First-principles data

| formula | system | theory | remark | isotropic hyperfine coupling constant of ⁶⁷Zn [MHz] | ⁶⁷Zn anisotropic hyperfine constant b (A∥ = a + 2b) [MHz] |
|---|---|---|---|---|---|
| wurtzite ZnO | oxygen vacancy, charge +1, spin 1/2, about C3v symmetry, nucleus: Zn with 4 O at 1.96 to 2.00 Å, 3.17 Å from the atom with the most spin, mean of 6 alike | DD-PBE0 on HSE06 geometries | this charge is never the stable one; the isotropic part lacks core polarization | 2.57 | 0.25 |